Task: estimate the revPBE result for cubic WAgKCl6 [F-43m] (remark: doubtful: it includes the strain energy of another functional's geometry).
Answer: enthalpy of formation -0.79 eV/atom

Task: estimate the r2SCAN result for monoclinic InSc2La2N5 [C2/m] (remark: doubtful: it includes the strain energy of another functional's geometry).
Answer: enthalpy of formation -1.37 eV/atom

Q: What does MACE-MPA-0 (machine-learned potential) give for rhombohedral Pt3FeTi2 [R-3m]?
A: The enthalpy of formation is -0.52 eV/atom.

Task: estimate the PBEsol result for orthorhombic Sn2AuNi5 [Amm2].
Answer: enthalpy of formation -0.16 eV/atom

Task: estimate the PBE result for tetragonal MoReO6 [P4/mmm].
Answer: enthalpy of formation -1.82 eV/atom

Q: What does PBE give for hexagonal NiCo2Fe [P-6m2] (remark: doubtful: it includes the strain energy of another functional's geometry)?
A: The enthalpy of formation is 0.06 eV/atom.

Q: What does PBEsol give for trigonal TiSiC2 [P3m1] (P3m1 atomic arrangement with 25% mixed pairs)?
A: The enthalpy of formation is -0.12 eV/atom.

Q: What does MS2 give for wurtzite SiGe [P63mc] (remark: doubtful: it includes the strain energy of another functional's geometry)?
A: The enthalpy of formation is 0.06 eV/atom.

Task: estimate the PBEsol result for SbGa3AlP5 [R3m].
Answer: enthalpy of formation -0.21 eV/atom

Q: What does PBE give for hexagonal AlFe3Zr2 [P63/mmc]?
A: The enthalpy of formation is -0.39 eV/atom.

Q: What does PBE give for monoclinic Zn5Se2Te3 [C2/m]?
A: The enthalpy of formation is -0.25 eV/atom.

Task: estimate the SevenNet-l3i5 (machine-learned potential) result for trigonal HfSiCSn [P3m1].
Answer: enthalpy of formation 0.46 eV/atom

Q: What does PBE give for Ti2NiSi6 [Immm]?
A: The enthalpy of formation is -0.28 eV/atom.

Task: estimate the MACE-MPA-0 (machine-learned potential) result for trigonal Ga2AsBi [P3m1].
Answer: enthalpy of formation -0.10 eV/atom

Task: estimate the PBEsol result for orthorhombic Mo3WO8 [Cmmm].
Answer: enthalpy of formation -2.03 eV/atom

Q: What does PBE give for orthorhombic In3ZnCoCa [Cmcm]?
A: The enthalpy of formation is -0.15 eV/atom.

Q: What does PET-OMAD-S+D3(BJ) (machine-learned potential) give for hexagonal AlB5N6 [P-62m]?
A: The enthalpy of formation is -1.16 eV/atom.

Task: estimate the PET-OMat-S (machine-learned potential) result for monoclinic PdP2 (palladium diphosphide) [C2/c].
Answer: enthalpy of formation -0.45 eV/atom

Task: estimate the LDA result for orthorhombic Ti3ZrSi4 [Pmmm].
Answer: enthalpy of formation -0.60 eV/atom

In experiments on LaAlO3 (perovskite, R-3c), the formation enthalpy is -1801.6 kJ/mol (298 K).
Task: estimate the LDA result for orthorhombic LaAlO3 (LAO) [Imma] (remark: doubtful: it includes the strain energy of another functional's geometry).
Answer: enthalpy of formation -3.73 eV/atom

Q: What does PBEsol give for rhombohedral NaRbF2 [R-3m]?
A: The enthalpy of formation is -2.62 eV/atom.

Task: estimate the PBEsol result for rhombohedral MnCdSe2 [R3m] (remark: not the ground state).
Answer: enthalpy of formation -0.38 eV/atom

Q: What does PBE give for orthorhombic Cr4OSe3Cl4 [Pmm2] (remark: doubtful: it includes the strain energy of another functional's geometry)?
A: The enthalpy of formation is -0.97 eV/atom.

Q: What does PBE give for tetragonal Nb2HfBa3O9 [P4/mmm] (remark: doubtful: it includes the strain energy of another functional's geometry)?
A: The enthalpy of formation is -3.02 eV/atom.